Formula & Space group & System & Theory & Remark & Result & experiment \\
\hline
Cd1 Ce1 Ni4 & #216 & - & r2SCAN & - & density 9.41 g/cm³; energy above competing phases -19 meV/atom; cohesive energy 4.25 eV/atom; states at Fermi level 0.36 per eV per atom & - \\
FeOF (iron oxyfluoride) & #59 & - & r²SCAN+rVV10 & - & density 4.63 g/cm³; energy above competing phases 81 meV/atom; cohesive energy 4.95 eV/atom & FeOF (rutile, P42/mnm): density = 4.53 g/cm³ (directly observed density) \\
Mg-ZIF with CN at the 2-position and H at the 4- and 5-positions of the linker & - & - & our DFT code (rVV10) & - & stiffness under even strain 3.82 GPa; static permittivity 3.06; largest sphere that fits 10.3 Å & - \\
Au1 Sc2 & #62 & - & r2SCAN & - & formation energy -0.71 eV/atom & - \\
ordered Mg0.5Hg0.5O & #166 & (01-12) surface plane & band alignment in G0W0 (on r²SCAN's bands) & - & ionisation energy by G0W0 7.17 eV & - \\
hafnon (hafnium silicate) & - & - & GLLB-SC & - & calculated excess of the least direct gap over the band gap in GLLB-SC 0.24 eV & - \\
Ir3Au/Ru(0001) at −1% strain, 100 °C, 10000 Pa & - & - & RPBE & counted from water less hydrogen & energy of adsorbed O 0.81 eV & - \\
Na2(BH4)(NH2) & Pmma & - & r2SCAN & - & calculated least direct gap 3.93 eV & - \\
Co2Rh4AsP2 & I4mm & - & r2SCAN & - & density 9.10 g/cm³; energy above competing phases 76 meV/atom; cohesive energy 5.09 eV/atom; states at Fermi level 0.37 per eV per atom & - \\
Cs1 La1 S2 & #166 & - & r²SCAN+rVV10 & - & calculated band gap 2.76 eV & - \\
Ga-doped Ge (10^19.7 cm⁻³) grown at 700 °C & - & - & VASP (PBEsol with hybrid band edges) & - & log10 of the holes per cm³ 19.70; acceptor level 0.00817 eV & - \\
Ca6 N1 O1 Sn2 & #225 & (2 1 0) surface plane & r2SCAN & - & surface energy 1.05 J/m2 & - \\
bis(dimethylamino)silane at 200 °C & - & - & B3LYP-D3(BJ) saddle energies with OrbMol vibrations in transition-state theory and a hole-coating simulation & - & log10 of the exposure that coats the hole, in Pa·s 4.87 & - \\
monoclinic ScOF & P21/c & - & HSE06 & - & calculated least direct gap 6.56 eV & - \\
F7 Na1 Sb2 & #5 & - & r2SCAN & - & formation energy -2.59 eV/atom & - \\
ZnO, doped with 10^15 cm⁻³ Li, grown at 950 °C with anion share 0.85 and 10^0 bar of hydrogen, annealed at 950 °C & - & - & our DFT code (r²SCAN) & hydrogen from H2 or its compound with the anion, whichever gives it the lower chemical potential & Fermi level at 300 K 0.293 eV; log10 of the solubility per cm³ 20.65; supersaturation -1.81 eV & - \\
system (HF)3(HBr)(CH3SH) & - & - & PySCF (PBE-D3) & - & binding per molecule 32.0 kJ/mol; share of the interaction beyond pairs 36.8 %; hold on the loosest molecule 39.3 kJ/mol & - \\
CsCl-type ruthenium monosilicide & #221 & (2 1 1) surface plane & PBE & - & work function 4.58 eV & - \\
Ra2PdAg & Fm-3m & - & r²SCAN+rVV10 & - & magnetic moment 0.00 μB/atom & - \\
hexagonal InGaO3 & P63/mmc & - & r2SCAN & - & magnetic moment 0.00 μB/atom & - \\
Ba1 P1 S4 & #2 & - & r²SCAN+rVV10 & - & volume 29.4 Å³/atom & - \\
Ba1 La1 Na3 O4 & #11 & - & r2SCAN & - & cohesive energy 4.57 eV/atom & - \\
LaN (lanthanum nitride) & #160 & - & HSE06 & - & calculated least direct gap 1.67 eV; density 6.84 g/cm³ & LaN (cubic, Fm-3m): density = 6.9 g/cm³ (theoretical) \\
NiAs-type iron monoantimonide & #194 & - & r2SCAN & - & formation energy 0.09 eV/atom & formation enthalpy = -10 kJ/mol \\